Computed values

## hafnon (hafnium orthosilicate), substitutional Fe on the Hf site (FeHf), charge +1, spin 7/2, about C1 symmetry, nucleus: Fe with 6 O at 1.98 to 2.18 Å, part of the defect and with the most spin
DD-PBE0 on HSE06 geometries results
remark: transition-metal guests' couplings missed their lab check; the orbital term is left out, and may be large
⁵⁷Fe Fermi contact coupling: -16.5 MHz
anisotropic ⁵⁷Fe hyperfine coupling constant b (A∥ = a + 2b): 0.09 MHz